{"compound": "Ba2AgBiO6", "space_group": "#225", "method": "r2SCAN", "bismuth 6p occupation number per atom": 1.1, "barycentre of the filled part of the Bi 6p band referenced to the Fermi energy [eV]": -4.64, "oxygen 2p occupation number per atom": 5.1, "barycentre of the filled part of the O 2p band referenced to the Fermi energy [eV]": -2.37}